Relaxed structures from a DFT study of a Si vacancy near the interface of SiO2 on Si(001) (model 3)

They can include metastable forms and reference structures, such as a clean host or a free molecule. Learned potentials proposed many of the starting structures, and made any amorphous part.

A periodic cell (H6O69Si132, charge -1, net moment 1 μB), relaxed in r2SCAN:
207
Lattice="10.8886 0 0 0 10.8886 0 0.5359 0.1607 30.0152" pbc="T T T"
O 2.81 8.148 0.171
O 8.32 2.66 0.267
Si 4.394 4.079 0.647
Si 1.654 7.059 0.635
Si 1.28 1.257 0.747
Si 3.929 9.271 0.654
Si 7.241 1.524 0.798
Si 7.448 7.341 0.799
Si 9.137 9.07 0.765
Si 9.431 3.734 0.856
Si 2.812 5.367 1.879
Si 8.319 5.476 1.998
Si 0.084 8.166 1.995
Si 5.569 8.161 1.985
Si 2.816 10.875 1.998
Si 5.663 2.733 2.075
Si 8.287 10.804 2.128
Si 10.921 2.575 2.214
Si 4.21 6.706 3.311
Si 4.218 1.341 3.358
Si 1.484 4.041 3.361
Si 6.974 4.116 3.431
Si 9.709 6.748 3.41
Si 1.446 9.519 3.385
Si 6.836 9.521 3.45
Si 9.618 1.221 3.56
Si 2.849 2.687 4.736
Si 2.837 8.102 4.682
Si 8.272 8.118 4.736
Si 8.275 2.688 4.804
Si 0.154 5.389 4.776
Si 5.545 5.402 4.774
Si 5.52 10.883 4.804
Si 0.132 10.796 4.862
Si 1.497 1.323 6.137
Si 4.205 4.015 6.148
Si 9.666 4.033 6.138
Si 1.506 6.764 6.122
Si 6.911 6.773 6.121
Si 4.162 9.467 6.105
Si 6.901 1.338 6.164
Si 9.623 9.44 6.17
Si 11.017 2.671 7.499
Si 2.861 5.405 7.496
Si 8.272 5.392 7.471
Si 5.541 8.132 7.482
Si 11.004 8.087 7.513
Si 2.828 10.826 7.496
Si 8.265 10.839 7.51
Si 5.544 2.647 7.553
Si 1.499 4.028 8.842
Si 4.185 1.246 8.909
Si 9.643 1.313 8.864
Si 6.922 4.045 8.863
Si 9.62 6.729 8.859
Si 4.212 6.77 8.883
Si 1.478 9.469 8.87
Si 6.88 9.489 8.874
Si 2.869 2.688 10.219
Si 8.271 2.673 10.225
Si 5.577 5.4 10.241
Si 11.012 5.375 10.182
Si 8.233 8.101 10.2
Si 11.007 10.833 10.219
Si 2.831 8.114 10.262
Si 5.505 10.75 10.328
Si 9.592 9.469 11.527
Si 1.528 1.296 11.551
Si 6.847 1.346 11.578
Si 9.697 4.011 11.556
Si 4.167 4.104 11.607
Si 1.486 6.688 11.561
Si 6.926 6.745 11.643
Si 4.197 9.316 11.799
Si 10.953 8.067 12.828
Si 11.077 2.667 12.894
Si 8.374 5.403 12.914
Si 8.188 10.815 12.854
Si 5.549 2.774 12.979
Si 2.989 5.598 13.005
Si 2.865 10.879 12.997
Si 5.538 7.807 13.285
Si 9.559 1.325 14.096
Si 1.385 9.445 14.138
Si 1.579 4.102 14.157
Si 6.927 4.218 14.307
Si 9.663 6.796 14.34
Si 6.883 9.48 14.303
Si 4.218 1.413 14.399
Si 5.691 6.125 15.238
Si 10.877 10.794 15.426
Si 8.336 2.726 15.546
Si 2.798 8.184 15.453
Si 11.111 5.389 15.562
Si 3.055 3.044 15.687
Si 8.319 8.235 15.683
Si 5.587 10.898 15.707
O 1.093 0.915 16.104
Si 4.241 4.845 16.544
Si 10.111 3.67 16.771
Si 1.793 6.595 16.829
Si 3.976 9.611 16.866
Si 7.25 1.186 16.95
Si 9.419 9.815 16.956
Si 0.868 2.068 17.221
O 2.377 2.693 17.203
Si 6.897 7.127 17.177
O 3.055 5.67 17.344
O 8.351 10.963 17.483
H 3.099 10.552 17.628
O 5.31 4.279 17.656
H 9.726 4.052 18.145
O 6.712 2.063 18.237
O 1.084 7.217 18.169
Si 5.396 8.527 18.328
O 10.033 9.068 18.289
O 0.383 1.295 18.568
Si 6.281 3.552 18.714
O 9.559 6.493 18.936
Si 10.645 7.705 18.937
O 7.589 4.489 18.973
Si 7.977 6.078 19.092
O 6.017 9.818 19.18
O 4.808 7.521 19.512
Si 10.877 1.257 20.126
O 5.483 3.391 20.104
O 9.277 1.136 20.437
O 11.102 8.119 20.441
O 4.709 0.88 20.558
Si 5.633 10.447 20.621
O 7.693 6.431 20.681
O 0.509 2.638 20.76
O 0.666 10.8 20.751
Si 4.635 2.416 21.064
O 3.098 2.861 21.065
Si 4.557 7.725 21.099
O 1.563 4.987 21.392
O 3.044 7.271 21.449
O 4.827 9.294 21.448
Si 10.921 9.435 21.362
O 6.998 10.884 21.354
Si 8.568 0.202 21.568
Si 1.664 3.364 21.609
O 9.322 9.658 21.562
O 5.529 6.812 22.015
Si 7.014 6.188 22.133
Si 2.333 6.091 22.29
O 5.273 2.559 22.552
O 6.969 4.614 22.553
O 0.74 9.192 22.789
O 8.77 0.87 23.024
O 1.381 2.927 23.137
O 3.467 5.246 23.086
O 7.761 6.969 23.348
O 1.372 6.727 23.418
Si 6.212 3.503 23.469
H 1.885 3.324 23.855
Si 0.678 8.081 23.953
O 7.218 2.546 24.301
O 10.055 7.721 24.316
Si 8.088 1.188 24.444
O 5.322 4.281 24.584
Si 3.928 5.087 24.616
Si 8.597 7.211 24.708
O 7.165 10.81 24.922
O 2.748 4.201 25.309
O 4.093 6.529 25.315
O 1.401 8.653 25.263
O 9.3 1.446 25.487
O 8.707 5.809 25.535
O 7.958 8.37 25.657
O 5.438 8.807 25.727
Si 6.878 9.551 25.917
H 2.876 10.591 25.945
O 0.759 2.667 26.155
Si 4.556 7.621 26.419
Si 2.166 9.416 26.461
Si 10.15 2.209 26.622
Si 2.036 3.547 26.609
O 9.359 3.587 26.98
Si 8.968 5.166 27
O 3.25 8.341 27.056
O 3.122 2.593 27.327
O 5.301 4.114 27.415
O 6.923 10.158 27.426
O 5.412 6.798 27.534
O 1.626 4.75 27.596
O 1.096 9.91 27.575
O 10.184 5.997 27.709
O 10.339 1.139 27.835
O 5.362 1.402 27.758
O 7.607 5.323 27.851
Si 4.57 2.786 28.017
Si 6.022 5.407 28.11
Si 6.146 0.189 28.512
Si 0.574 5.485 28.578
Si 11.015 10.739 28.576
O 9.912 9.721 29.202
O 1.374 6.678 29.317
O 5.101 10.139 29.324
H 7.691 7.265 29.382
O 7.208 0.887 29.502
O 4.413 3.084 29.601
O 10.9 4.398 29.625
O 5.75 5.322 29.712
H 2.364 2.377 29.799
O 0.949 0.345 29.871

A periodic cell (H6O69Si132, charge -1, net moment 1 μB), relaxed in r2SCAN:
207
Lattice="10.8886 0 0 0 10.8886 0 0.5359 0.1607 30.0152" pbc="T T T"
O 2.854 8.194 0.163
O 8.354 2.712 0.256
Si 4.436 4.114 0.648
Si 1.696 7.105 0.623
Si 3.97 9.32 0.649
Si 1.324 1.29 0.724
Si 7.282 1.569 0.784
Si 7.494 7.387 0.791
Si 9.184 9.107 0.765
Si 9.468 3.778 0.853
Si 2.857 5.415 1.866
Si 2.867 0.043 1.987
Si 8.367 5.526 1.991
Si 0.135 8.214 1.988
Si 5.622 8.221 1.97
Si 5.714 2.78 2.07
Si 8.336 10.853 2.11
Si 0.078 2.614 2.193
Si 4.268 1.395 3.348
Si 1.529 4.087 3.341
Si 4.264 6.769 3.281
Si 7.023 4.17 3.418
Si 9.761 6.798 3.4
Si 1.499 9.574 3.368
Si 6.893 9.578 3.443
Si 9.664 1.268 3.54
Si 2.903 2.749 4.72
Si 5.603 5.478 4.744
Si 2.901 8.163 4.657
Si 8.339 8.178 4.726
Si 5.578 0.06 4.793
Si 8.331 2.744 4.78
Si 0.212 5.442 4.761
Si 0.186 10.852 4.835
Si 1.545 1.38 6.108
Si 6.957 1.414 6.15
Si 4.258 4.109 6.108
Si 9.722 4.082 6.114
Si 1.578 6.823 6.093
Si 6.975 6.835 6.102
Si 4.223 9.529 6.084
Si 9.702 9.497 6.157
Si 8.345 5.453 7.444
Si 0.183 2.724 7.476
Si 5.609 2.78 7.507
Si 2.919 5.476 7.486
Si 0.225 8.155 7.495
Si 5.606 8.197 7.46
Si 2.884 10.895 7.461
Si 8.331 10.901 7.47
Si 4.229 1.386 8.807
Si 9.698 1.364 8.834
Si 1.549 4.087 8.819
Si 9.728 6.78 8.804
Si 6.955 9.556 8.832
Si 6.989 4.149 8.865
Si 4.276 6.844 8.871
Si 1.587 9.53 8.879
Si 8.351 8.146 10.114
Si 5.577 0.057 10.166
Si 2.902 2.744 10.196
Si 8.33 2.738 10.187
Si 0.194 5.425 10.178
Si 11.061 10.877 10.182
Si 5.652 5.528 10.259
Si 2.994 8.22 10.305
Si 1.551 1.341 11.524
Si 6.927 1.397 11.526
Si 9.725 4.06 11.538
Si 1.554 6.788 11.536
Si 9.638 9.521 11.479
Si 4.271 4.121 11.559
Si 7.047 6.904 11.632
Si 4.443 9.591 11.714
Si 10.953 8.08 12.81
Si 8.003 10.629 12.768
Si 11.021 2.627 12.868
Si 8.36 5.414 12.896
Si 2.979 5.517 12.93
Si 2.885 10.894 12.94
Si 5.581 2.761 12.966
Si 6.167 8.52 13.195
Si 9.449 1.173 13.967
Si 1.441 9.41 14.109
Si 1.535 4.072 14.181
Si 4.453 7.024 14.18
Si 6.961 4.156 14.322
Si 9.598 6.814 14.307
Si 4.172 1.42 14.354
Si 7.868 8.175 15.323
Si 10.781 10.665 15.295
Si 8.33 2.614 15.458
Si 2.842 8.152 15.499
Si 11.055 5.388 15.552
Si 2.984 2.972 15.728
Si 5.74 5.731 15.661
Si 5.402 10.962 15.794
O 0.898 0.761 16.137
Si 9.16 9.661 16.647
Si 10.049 3.617 16.698
Si 4.172 4.6 16.846
Si 1.77 6.536 16.834
Si 7.202 1.143 16.897
Si 3.889 9.614 16.978
Si 0.726 1.967 17.191
O 2.258 2.522 17.181
Si 6.888 7.12 17.233
O 8.274 10.866 17.347
O 2.972 5.58 17.427
H 2.919 10.416 17.781
O 9.748 8.782 17.917
O 4.962 3.941 18.117
H 9.604 3.974 18.058
O 1.018 7.212 18.117
O 6.765 1.97 18.246
Si 5.358 8.512 18.388
O 11.109 1.278 18.565
Si 10.506 7.639 18.784
Si 6.268 3.376 18.87
O 7.497 4.438 18.909
O 9.537 6.339 18.937
Si 7.942 6 19.105
O 5.974 9.796 19.262
O 4.779 7.492 19.562
Si 10.839 1.277 20.142
O 10.91 8.218 20.243
O 5.788 3.113 20.381
O 9.251 1.206 20.514
O 0.592 2.624 20.73
O 7.69 6.31 20.707
Si 5.613 10.395 20.726
O 0.621 10.808 20.738
O 4.612 0.775 20.755
O 3.203 2.936 21.042
Si 4.674 2.324 21.231
Si 4.56 7.66 21.158
Si 10.849 9.435 21.291
O 1.565 4.964 21.433
O 6.974 10.921 21.409
O 3.034 7.249 21.506
Si 8.541 0.256 21.628
Si 1.736 3.342 21.599
O 4.89 9.2 21.562
O 9.279 9.706 21.61
O 5.52 6.697 22.031
Si 7.014 6.1 22.164
Si 2.328 6.061 22.34
O 6.971 4.538 22.627
O 0.735 9.079 22.656
O 5.188 2.504 22.765
O 8.751 0.932 23.076
O 1.486 2.837 23.113
O 3.473 5.223 23.122
O 7.765 6.929 23.346
O 1.358 6.685 23.47
Si 6.194 3.479 23.585
H 1.971 3.24 23.84
Si 0.67 8.078 23.912
O 10.041 7.769 24.305
O 7.202 2.547 24.437
Si 8.093 1.199 24.515
O 5.343 4.337 24.667
Si 3.93 5.104 24.655
Si 8.601 7.206 24.701
O 7.189 10.795 24.944
O 1.406 8.736 25.177
O 2.757 4.202 25.331
O 4.067 6.563 25.323
O 9.317 1.446 25.545
O 8.76 5.808 25.522
O 7.934 8.338 25.663
O 5.427 8.837 25.751
Si 6.885 9.543 25.937
H 2.893 10.634 25.915
O 0.769 2.689 26.189
Si 4.532 7.653 26.427
Si 2.158 9.466 26.407
Si 2.052 3.564 26.636
Si 10.161 2.239 26.665
O 9.366 3.616 27.011
Si 8.99 5.198 27.005
O 3.212 8.376 27.031
O 3.142 2.614 27.356
O 5.316 4.148 27.427
O 6.954 10.166 27.44
O 5.383 6.83 27.547
O 1.079 9.962 27.512
O 1.655 4.786 27.606
O 5.403 1.438 27.745
O 10.206 6.032 27.712
O 7.614 5.391 27.824
O 10.354 1.193 27.895
Si 4.599 2.813 28.026
Si 6.032 5.45 28.107
Si 6.182 0.225 28.506
Si 0.603 5.532 28.578
Si 11.049 10.771 28.572
O 9.956 9.747 29.201
O 1.404 6.73 29.308
O 5.126 10.189 29.315
H 7.739 7.309 29.373
O 7.245 0.929 29.491
O 4.459 3.106 29.613
O 10.938 4.447 29.628
O 5.788 5.359 29.713
H 2.385 2.416 29.771
O 1.028 0.345 29.851

A periodic cell (H6O69Si132), relaxed in r2SCAN:
207
Lattice="10.8886 0 0 0 10.8886 0 0.5359 0.1607 30.0152" pbc="T T T"
O 2.822 8.196 0.174
O 8.322 2.713 0.274
Si 4.405 4.119 0.65
Si 1.659 7.109 0.626
Si 1.298 1.296 0.73
Si 3.943 9.32 0.65
Si 7.25 1.569 0.797
Si 7.464 7.394 0.809
Si 9.15 9.12 0.783
Si 9.437 3.787 0.853
Si 2.825 5.421 1.876
Si 2.84 0.045 1.993
Si 8.337 5.531 2.004
Si 0.103 8.22 2
Si 5.588 8.222 1.986
Si 5.68 2.785 2.08
Si 8.3 10.861 2.139
Si 0.051 2.626 2.196
Si 4.229 6.771 3.3
Si 4.237 1.398 3.36
Si 1.499 4.093 3.357
Si 6.992 4.174 3.43
Si 9.73 6.802 3.415
Si 1.471 9.579 3.379
Si 6.851 9.577 3.465
Si 9.64 1.284 3.556
Si 2.872 2.749 4.736
Si 2.865 8.168 4.678
Si 8.307 8.18 4.744
Si 5.533 0.059 4.815
Si 8.303 2.756 4.8
Si 0.178 5.447 4.781
Si 5.573 5.48 4.762
Si 0.161 10.861 4.851
Si 1.516 1.384 6.137
Si 4.233 4.101 6.124
Si 9.689 4.097 6.146
Si 1.541 6.829 6.115
Si 6.941 6.842 6.124
Si 4.168 9.538 6.121
Si 6.934 1.404 6.155
Si 9.674 9.504 6.172
Si 0.151 2.726 7.503
Si 5.585 2.753 7.514
Si 2.891 5.475 7.49
Si 8.313 5.475 7.481
Si 0.184 8.163 7.524
Si 5.575 8.215 7.477
Si 2.824 10.893 7.522
Si 8.309 10.903 7.492
Si 4.221 1.363 8.84
Si 1.526 4.092 8.83
Si 9.672 1.358 8.87
Si 6.967 4.12 8.862
Si 9.685 6.819 8.857
Si 4.242 6.855 8.866
Si 6.933 9.565 8.859
Si 1.496 9.535 8.96
Si 2.882 2.731 10.189
Si 8.327 2.744 10.214
Si 11.058 5.442 10.181
Si 5.611 5.498 10.209
Si 8.296 8.184 10.199
Si 5.582 10.935 10.228
Si 2.955 8.207 10.322
Si 10.946 10.874 10.313
Si 1.562 1.327 11.541
Si 4.225 4.149 11.524
Si 6.877 1.47 11.575
Si 9.744 4.062 11.553
Si 1.495 6.81 11.554
Si 7.017 6.801 11.601
Si 4.422 9.549 11.738
Si 9.455 9.553 11.707
Si 11.112 2.687 12.874
Si 8.386 5.405 12.909
Si 2.898 5.468 12.907
Si 10.932 8.113 12.866
Si 5.556 2.872 12.95
Si 2.922 10.908 12.962
Si 7.924 10.947 13.105
Si 5.915 8.173 13.173
Si 9.598 1.351 14.073
Si 1.476 9.428 14.123
Si 4.323 6.842 14.23
Si 4.287 1.434 14.317
Si 1.602 4.034 14.255
Si 9.645 6.783 14.33
Si 7 4.173 14.354
Si 6.028 10.936 15.133
Si 7.936 8.132 15.339
Si 10.846 10.694 15.322
Si 2.916 8.209 15.514
Si 8.491 2.777 15.55
Si 11.156 5.431 15.597
Si 5.75 5.692 15.698
Si 3.1 2.912 15.795
O 0.985 0.738 16.189
Si 4.425 9.685 16.511
Si 9.217 9.668 16.659
Si 7.341 1.187 16.78
Si 10.217 3.688 16.821
Si 4.207 4.589 16.926
Si 1.85 6.611 16.886
H 3.698 10.882 17.035
Si 0.823 1.944 17.247
O 2.372 2.457 17.243
Si 6.936 7.075 17.238
O 8.344 10.893 17.337
O 3.003 5.589 17.447
O 9.777 8.77 17.919
O 6.636 1.94 18.052
O 4.964 4.001 18.242
H 9.838 4.007 18.209
O 1.07 7.252 18.162
Si 5.454 8.583 18.292
O 11.138 1.246 18.583
Si 6.296 3.319 18.843
O 7.565 4.346 18.84
Si 10.535 7.637 18.809
O 9.586 6.315 18.899
Si 8.009 5.909 19.08
O 6.025 9.833 19.218
O 4.651 7.63 19.387
Si 10.875 1.262 20.167
O 10.887 8.203 20.279
O 5.914 2.968 20.359
O 9.283 1.218 20.529
O 4.597 0.736 20.746
O 0.664 2.603 20.72
O 7.763 6.209 20.675
Si 5.636 10.388 20.698
O 0.637 10.784 20.755
O 3.283 2.971 20.96
Si 4.531 7.663 21.014
Si 4.717 2.287 21.205
Si 10.845 9.429 21.325
O 1.603 4.947 21.418
O 3.022 7.246 21.424
O 6.984 10.939 21.382
O 4.935 9.16 21.499
Si 8.547 0.272 21.635
Si 1.82 3.331 21.569
O 9.275 9.716 21.62
O 5.51 6.63 21.774
Si 6.984 6.06 22.097
Si 2.348 6.071 22.308
O 6.923 4.517 22.601
O 5.186 2.477 22.749
O 0.722 9.084 22.694
O 8.739 0.945 23.082
O 1.623 2.788 23.075
O 3.507 5.269 23.107
O 7.641 6.919 23.317
O 1.369 6.685 23.432
Si 6.169 3.464 23.584
H 2.044 3.229 23.82
Si 0.618 8.032 23.91
O 9.974 7.675 24.186
O 7.191 2.555 24.441
Si 8.077 1.205 24.523
O 5.31 4.31 24.666
Si 3.918 5.115 24.652
Si 8.527 7.184 24.653
O 7.165 10.806 24.944
O 1.27 8.64 25.244
O 2.721 4.233 25.314
O 4.075 6.566 25.327
O 8.683 5.802 25.505
O 9.302 1.444 25.553
O 7.915 8.348 25.615
O 5.406 8.846 25.769
H 2.784 10.578 25.829
Si 6.867 9.55 25.932
O 0.745 2.707 26.187
Si 4.511 7.66 26.439
Si 2.083 9.426 26.403
Si 2.032 3.581 26.627
Si 10.14 2.249 26.669
O 9.331 3.622 27.003
Si 8.954 5.205 26.989
O 3.175 8.372 27.023
O 3.132 2.632 27.333
O 5.31 4.154 27.435
O 6.944 10.17 27.44
O 1.05 9.959 27.536
O 1.639 4.79 27.617
O 5.356 6.841 27.567
O 10.188 6.036 27.673
O 5.382 1.44 27.761
O 7.598 5.411 27.84
O 10.34 1.207 27.903
Si 4.581 2.821 28.024
Si 6.013 5.461 28.119
Si 6.164 0.221 28.509
Si 0.57 5.54 28.565
Si 11.019 10.78 28.585
O 9.918 9.767 29.223
O 1.363 6.737 29.315
O 5.111 10.179 29.319
H 7.71 7.316 29.391
O 7.22 0.92 29.509
O 4.425 3.117 29.613
O 10.886 4.465 29.619
O 5.766 5.364 29.726
H 2.36 2.417 29.773
O 0.995 0.348 29.871

A periodic cell (H6O69Si132, charge -2), relaxed in r2SCAN:
207
Lattice="10.8886 0 0 0 10.8886 0 0.5359 0.1607 30.0152" pbc="T T T"
O 2.849 8.204 0.163
O 8.347 2.721 0.26
Si 1.691 7.113 0.629
Si 1.323 1.303 0.734
Si 4.435 4.118 0.655
Si 3.967 9.328 0.657
Si 7.278 1.574 0.792
Si 7.492 7.399 0.807
Si 9.184 9.118 0.78
Si 9.459 3.79 0.862
Si 2.857 5.425 1.873
Si 2.865 0.054 1.996
Si 8.364 5.538 2.007
Si 0.135 8.224 2.001
Si 5.619 8.236 1.984
Si 5.713 2.789 2.08
Si 8.335 10.866 2.122
Si 0.074 2.629 2.201
Si 4.261 6.784 3.294
Si 4.265 1.41 3.363
Si 1.526 4.102 3.355
Si 7.019 4.183 3.432
Si 9.76 6.812 3.417
Si 1.497 9.588 3.382
Si 6.89 9.595 3.458
Si 9.661 1.285 3.554
Si 2.903 2.769 4.738
Si 2.9 8.181 4.675
Si 8.338 8.196 4.744
Si 5.578 0.08 4.81
Si 8.33 2.762 4.798
Si 0.214 5.462 4.781
Si 5.602 5.497 4.759
Si 0.185 10.871 4.851
Si 1.545 1.398 6.127
Si 4.258 4.134 6.129
Si 9.72 4.103 6.133
Si 1.578 6.847 6.117
Si 6.975 6.854 6.124
Si 4.224 9.549 6.104
Si 6.953 1.438 6.172
Si 9.699 9.518 6.177
Si 0.183 2.746 7.495
Si 5.613 2.814 7.532
Si 2.927 5.508 7.513
Si 8.348 5.475 7.47
Si 0.222 8.18 7.52
Si 5.608 8.219 7.484
Si 2.889 10.92 7.483
Si 8.323 10.921 7.493
Si 4.239 1.415 8.829
Si 1.55 4.115 8.834
Si 9.719 6.813 8.834
Si 9.693 1.387 8.852
Si 6.985 4.187 8.902
Si 4.289 6.872 8.911
Si 1.595 9.551 8.902
Si 6.952 9.577 8.865
Si 5.564 0.073 10.199
Si 2.911 2.782 10.21
Si 8.329 2.761 10.212
Si 0.197 5.454 10.195
Si 8.322 8.151 10.161
Si 11.06 10.901 10.194
Si 5.691 5.598 10.32
Si 3.015 8.265 10.341
Si 1.537 1.386 11.524
Si 1.572 6.815 11.546
Si 9.645 9.531 11.488
Si 6.924 1.411 11.552
Si 9.715 4.101 11.559
Si 4.289 4.164 11.571
Si 6.988 7.043 11.764
Si 4.447 9.633 11.788
Si 10.964 8.093 12.821
Si 8.042 10.655 12.794
Si 11.034 2.676 12.873
Si 8.34 5.471 12.892
Si 3.012 5.57 12.948
Si 2.861 10.953 12.942
Si 5.562 2.772 12.982
Si 6.194 8.857 13.532
Si 9.491 1.2 13.973
Si 1.448 9.432 14.109
Si 1.585 4.091 14.193
Si 4.458 7.112 14.2
Si 6.96 4.178 14.307
Si 9.645 6.795 14.323
Si 4.179 1.411 14.391
Si 7.963 8.144 15.338
Si 10.796 10.67 15.312
Si 8.324 2.621 15.432
Si 5.526 10.673 15.404
Si 2.816 8.174 15.532
Si 11.082 5.377 15.556
Si 5.725 5.745 15.644
Si 3.011 2.971 15.745
O 0.935 0.753 16.147
Si 7.152 1.049 16.726
Si 10.05 3.604 16.679
Si 9.185 9.646 16.67
Si 1.758 6.552 16.849
Si 4.165 4.627 16.853
Si 3.981 9.665 16.886
Si 0.735 1.971 17.182
O 2.256 2.546 17.2
Si 6.902 7.096 17.211
O 8.256 10.855 17.312
O 2.968 5.604 17.438
H 3.117 10.579 17.691
O 6.592 1.916 18.028
O 9.758 8.809 17.987
H 9.642 3.958 18.052
O 4.927 3.999 18.163
O 1.004 7.197 18.152
Si 5.373 8.514 18.339
O 11.108 1.282 18.559
Si 6.24 3.307 18.78
Si 10.484 7.61 18.803
O 7.497 4.348 18.853
O 9.519 6.301 18.908
Si 7.926 5.924 19.053
O 5.993 9.767 19.265
O 4.748 7.497 19.507
Si 10.837 1.236 20.127
O 5.836 2.968 20.308
O 10.867 8.135 20.297
O 9.246 1.175 20.508
O 7.69 6.223 20.671
Si 5.611 10.347 20.723
O 0.6 10.746 20.698
O 4.579 0.704 20.777
O 0.608 2.555 20.765
O 3.232 2.922 20.991
Si 4.552 7.618 21.103
Si 4.689 2.268 21.186
Si 10.827 9.393 21.292
O 1.562 4.911 21.44
O 6.96 10.9 21.42
O 3.025 7.208 21.47
Si 8.529 0.235 21.622
Si 1.771 3.291 21.587
O 4.904 9.14 21.559
O 9.263 9.683 21.627
O 5.505 6.629 21.96
Si 7.001 6.049 22.119
Si 2.321 6.033 22.319
O 6.966 4.495 22.608
O 5.186 2.479 22.726
O 0.725 9.078 22.666
O 8.748 0.924 23.068
O 1.578 2.775 23.109
O 3.468 5.213 23.118
O 7.724 6.891 23.32
O 1.35 6.668 23.444
Si 6.18 3.446 23.563
H 2.044 3.213 23.827
Si 0.646 8.049 23.897
O 10.01 7.728 24.255
O 7.183 2.521 24.431
Si 8.092 1.187 24.506
O 5.33 4.303 24.649
Si 3.93 5.093 24.646
Si 8.57 7.178 24.666
O 7.196 10.78 24.944
O 1.35 8.681 25.197
O 2.753 4.208 25.337
O 4.085 6.551 25.313
O 9.317 1.448 25.533
O 8.74 5.79 25.507
O 7.918 8.316 25.637
O 5.419 8.837 25.757
Si 6.883 9.532 25.935
H 2.857 10.592 25.863
O 0.768 2.692 26.194
Si 4.529 7.644 26.423
Si 2.13 9.435 26.394
Si 2.052 3.565 26.642
Si 10.157 2.237 26.66
O 9.358 3.612 27.005
Si 8.987 5.196 26.994
O 3.198 8.357 27.015
O 3.148 2.615 27.353
O 5.326 4.145 27.424
O 6.956 10.158 27.438
O 5.379 6.827 27.546
O 1.077 9.959 27.511
O 1.658 4.782 27.619
O 5.407 1.435 27.745
O 10.213 6.029 27.686
O 7.617 5.398 27.823
O 10.348 1.186 27.885
Si 4.605 2.812 28.027
Si 6.034 5.449 28.11
Si 6.187 0.221 28.508
Si 0.598 5.538 28.579
Si 11.051 10.773 28.575
O 9.961 9.752 29.21
O 1.396 6.738 29.309
O 5.128 10.188 29.316
H 7.739 7.321 29.387
O 7.248 0.931 29.491
O 4.465 3.109 29.611
O 10.916 4.46 29.624
O 5.789 5.359 29.712
O 1.036 0.364 29.839
H 2.387 2.435 29.786
